{"compound": "VPtNi intermetallic", "space_group": "Pmmm", "system": "+3% biaxial strain in the (001) plane, other dimensions held", "method": "WC", "density of states within about 0.2 eV of the Fermi level [states/eV per atom]": 0.897}
{"compound": "CoPtPdMn intermetallic", "space_group": "Pmmm", "system": "-0.8% uniaxial strain along [010]", "method": "PBE", "lattice constant a [Å]": 3.759, "lattice constant b [Å]": 3.812, "lattice constant c [Å]": 3.875, "density [g/cm³]": 12.42, "mean distance to the nearest neighbour [Å]": 2.677, "shortest distance from Co to its first shell of neighbours [Å]": 2.677}
{"compound": "SSe2Sn6Te3", "space_group": "C2/m", "system": "+2% biaxial strain in the (001) plane", "method": "LDA", "volume [Å³/atom]": 28.0}
{"compound": "Ga3PSb2", "space_group": "I-4m2", "system": "on the lattice of Al3PSb2", "method": "PBE", "calculated band gap [eV]": 0.00}